Simulation summary

r2SCAN predicts that L12 Ni3Ge (Pm-3m) has a bulk modulus of 215 GPa.
r2SCAN gives cubic Cd1 Ga16 Hg7 O32 (P-43m) a bulk modulus of 177 GPa.